{"compound": "TlLaOF2", "space_group": "P4/nmm", "method": "vdW-DF-cx", "formation energy per atom [eV/atom]": -3.00}